Calculated properties

When the (100) surface of NaBiTe2 in Fd-3m is calculated with r2SCAN+rVV10, the specific surface energy is 0.3 J/m².

When the (10-14) surface of lutetium copper zinc phosphide LuCu2Zn2P3 in R-3m is calculated with r²SCAN, the specific surface energy is 0.6 J/m².

When the (100) surface of strontium scandium iridium oxide Sr3Sc2Ir2O12 in P42/n is calculated with r²SCAN, the specific surface energy is 1.2 J/m².

When Ir2V2Ge7Si2 (010) in Imm2 is calculated with r²SCAN (remark: may be polar), the specific surface energy is 1.0 J/m².